[SCAN] Tl2AsPF8 [C2] (remark: doubtful: it includes the strain energy of another functional's geometry): energy of mixing from TlAsF4 and TlPF4 in the C2 structure = 4.183 meV/atom